Computed values

Ti-V-W compound Ti2V4W3 in P-3m1
functional: MACE-MPA-0 (machine-learned potential)
volume: 15.0 Å³/atom

V2TiMoS8 in Pmm2
functional: r²SCAN+D3(BJ)
lattice constant a: 3.202 Å
lattice constant b: 11.96 Å
lattice constant c: 5.580 Å

Na2AgAsS4(100) in I-4, 3.5 Å thick
functional: HSE06
surface energy: 0.18 J/m2

α-copper gallium oxide, rhenium atom occupying a gallium lattice site (Re_Ga), with 14.3% rhenium
functional: r²SCAN+D3(BJ)-ATM
remark: doubtful: the run may have ended in a false, metastable or unconverged electronic or spin state
net spin moment of the cell: 2.074 μB
largest spin moment on one atom: 1.300 μB

LaAg2O4 (lanthanum silver oxide) in I41/a, neutral missing lanthanum atom (v_La), simulation box of 28 atoms
functional: r²SCAN+D3(BJ)
density of states within about 0.4 eV of the Fermi level: 0.328 states/eV per atom

Ca-Zn-Al compound Ca2Zn3Al in Cm, silver atom occupying a zinc lattice site (Ag_Zn) (site 1 of 3), with 16.7% silver
functional: r2SCAN
lattice constant a: 10.46 Å
lattice constant b: 4.561 Å
lattice constant c: 7.377 Å
mean distance from the doped site to its 10 nearest neighbours: 3.026 Å
change in volume per atom: 1.154 %

Ca-Pd-Ag compound CaPdAg in Imma
functional: GAM
volume: 22.5 Å³/atom

Si5C3(11-20) in P3m1, 6.3 Å thick
functional: r2SCAN
remark: doubtful: the gap is so narrow that the bands may be crossed or inverted
computed smallest direct gap: 0.114 eV

Sr2SnS3 (strontium tin sulfide) in C2/c, (100)-oriented surface, 12.6 Å thick
functional: HISS
computed smallest direct gap: 2.106 eV

Ca-Mg-La compound CaMgLa2 in P4mm, (110)-oriented surface, 13.0 Å thick
functional: vdW-DF-cx
density of states within about 0.2 eV of the Fermi level: 1.347 states/eV per atom

TiGeO4 in Cm, neutral missing oxygen atom (v_O) (site 5 of 8), 36-atom supercell, referenced to the pure elements
functional: r²SCAN+rVV10
formation energy: 5.38 eV

Y-Au-Al compound YAu8Al2 in C2/m, (110)-oriented surface, 4.0 Å thick
functional: r2SCAN
density of states within about 0.2 eV of the Fermi level: 0.311 states/eV per atom

Nb3B4 (niobium boride) in C2/m, selenium atom occupying a boron lattice site (Se_B) (9-fold site), 1 out of 20
functional: HSE06
density of states within about 0.4 eV of the Fermi level: 0.280 states/eV per atom

Au-Ag compound Au2Ag3 in R-3m, (10-11)-oriented surface, 9.9 Å thick
functional: r2SCAN
work function: 4.54 eV

Pt5Sn2 in P4/mmm, Au substituting for Pt (12-fold site), 1 in 20
functional: PBEsol
density of states within about 0.4 eV of the Fermi level: 0.274 states/eV per atom

Sr2CuGe2O7 in P-421m
functional: r2SCAN
magnetic moment: 0.08 μB/atom

Sn4HgSe5 (tin mercury selenide) in C2/m
functional: MACE-MPA-0 (machine-learned potential)
formation energy: -0.38 eV/atom

Pt-Cu-Zn compound Pt2CuZn in I4/mmm, (100)-oriented surface, 4.0 Å thick
functional: HSE06
computed band gap: 0.00 eV

La4Sb3Bi in I4/mmm
functional: MACE-MPA-0 (machine-learned potential)
volume: 35.8 Å³/atom

Sr-Au compound SrAu3 in R-3m
functional: BLYP
remark: doubtful: it includes the strain energy of another functional's geometry
formation energy: -0.67 eV/atom

LaRuIrAsP in C2221
functional: MACE-MPA-0 (machine-learned potential)
remark: doubtful: it relaxed to a cell whose proportions differ from the given one's by over 8%
formation energy: -0.90 eV/atom

ordered In0.5Al0.5N in R3m
functional: M05
computed widest gap near the Fermi level: 2.587 eV
computed gap between filled and empty levels: 2.587 eV
measured: In0.5Al0.5N (alloy, wurtzite, P63mc): optical gap = 2.56 eV (film, sputtered on sapphire, degenerate n-type 10^20-10^21 cm-3, Burstein-Moss shifted)

BiSbTe3 in R3m, atomically thin sheet, thickness 1 layer
functional: r²SCAN+D3(BJ)
cleavage energy: 0.33 J/m2

Mo-Al compound MoAl4 in I4/m
functional: TM
density of states within about 0.2 eV of the Fermi level: 0.512 states/eV per atom

Ba2SnTiO6 (barium tin titanium oxide) in Fm-3m
functional: PBEsol
remark: doubtful
hole mass (harmonic mean over directions): 1.098 m_e

barium triselenide in Cmcm, arsenic atom occupying a selenium lattice site (As_Se) (5-fold site), 1 out of 24
functional: r²SCAN+D3(BJ)-ATM
net spin moment of the cell: 1 μB
largest spin moment on one atom: 0.304 μB

ordered Ga0.5Al0.5Bi in R3m, antimony atom occupying a bismuth lattice site (Sb_Bi) (next to 3 Al and 1 Ga), 1 out of 14
functional: LDA
remark: doubtful: it includes the strain energy of another functional's geometry
substitution energy: -0.39 eV

Ru-Pt-Ni compound Ru2PtNi in R3m
functional: SevenNet-0 (machine-learned potential)
lowest optical phonon at the zone centre (negative if imaginary): 45.21 cm⁻¹

CaAgAsO4 in Cmcm
functional: RS-DDH
computed widest gap near the Fermi level: 4.232 eV
computed gap between filled and empty levels: 4.232 eV

Co3Ru3Ge2Si in P-62m
functional: r²SCAN+rVV10
volume: 12.8 Å³/atom

Fe-Co-Ni compound Fe11CoNi4 in C2/m
functional: PBEsol+DMFT
largest lasting moment of a d shell in the paramagnet: 2.122 μB
largest instantaneous moment of a d shell: 2.526 μB

ordered Sn0.5Ge0.25Si0.25 in Ama2
functional: PET-OMat-S (machine-learned potential)
bulk modulus: 46 GPa